{"formula": "wet-etch step in which NH₃ in water breaks the Si-O bond of the SiO₂ cluster model Si(OH)₃-OSi(OH)₃", "case": "3 extra explicit H2O, [etchant] = 1 M, associative pathway", "xc": "LC-ωPBE-D3(BJ)/SMD//B3LYP-D4", "remark": "this method missed its lab check", "G_rel of the reactant complex (RC) at 25 °C, with the infinitely separated reactants set to zero [kJ mol⁻¹]": 11.7, "ΔG‡(TS1) vs. separated reactants (Si–N formation, 25 °C) [kJ mol⁻¹]": 46.5, "Gibbs free energy of the intermediate (adduct) relative to the separated reactants at 25 °C [kJ mol⁻¹]": 28.8, "Gibbs free energy of TS2 (Si–O bond cleavage) relative to the separated reactants at 25 °C [kJ mol⁻¹]": 100.0, "G(product complex) − G(separated reactants) at 25 °C [kJ mol⁻¹]": 45.2}